Computed values

tetragonal AgCu$_{2}$I$_{4}$ (silver copper iodide) (space group I-4) / r2SCAN meta-GGA / density of states within about 0.4 eV of the Fermi energy: 0.767 states/eV per atom
hexagonal Zr$_{5}$AlSb$_{3}$ (zirconium aluminum antimonide) (space group P6$_{3}$/mcm), silicon incorporated on the aluminum sublattice (Si$_{\mathrm{Al}}$), 1 in 4 / vdW-DF2 / density of states within about 0.4 eV of the Fermi energy: 0.478 states/eV per atom
orthorhombic intermetallic MnCo$_{3}$Ru$_{2}$ (space group Amm2) / SevenNet-l3i5 (machine-learned potential) / atomic volume: 11.9 Å^3/atom
hexagonal intermetallic AuAl (space group P6$_{3}$/mcm) / r2SCAN meta-GGA / a-axis lattice constant: 7.379 Å / lattice parameter c: 4.777 Å / ρ$_{calc}$: 9.904 g/cm^3 / nearest-neighbor distance averaged over all atoms: 2.556 Å / shortest nearest-neighbor distance: 2.556 Å [experimental value: AuAl (distorted MnP (B31) type, P21/m): density 11 g/cm³ (X-ray density, Guinier X-ray diffraction)]
tetragonal intermetallic AgCu(100) surface (space group P4/nmm), 4.3 Å film / GGA-PBEsol / work function φ: 4.33 eV
rhombohedral Sc$_{2}$BiSe (scandium bismuth selenide) (space group R3m) / vdW-DF3-opt2 / density of states within about 0.4 eV of the Fermi energy: 0.610 states/eV per atom
tetragonal ordered Hf$_{1.5}$Zr$_{0.5}$Rh (space group P4mm), tantalum incorporated on the hafnium sublattice (Ta$_{\mathrm{Hf}}$) (next to 5 Hf, 4 Rh and 4 Zr), 1 in 12 / MACE-MPA-0 (machine-learned potential) / ΔE$_{sub}$: 0.57 eV
tetragonal ordered InP$_{0.8}$Sb$_{0.2}$ (space group I-4) / r2SCAN meta-GGA / ρ$_{calc}$: 4.970 g/cm^3 / nearest-neighbor distance averaged over all atoms: 2.584 Å / a-axis lattice constant: 9.528 Å / lattice parameter c: 6.035 Å / average nearest-neighbor distance around P (CN = 4): 2.570 Å